Crystal	Symmetry	Theory	Calculated smallest direct gap [eV]
Cs₂SN₂	R3̄m	DD-RSH-CAM	3.050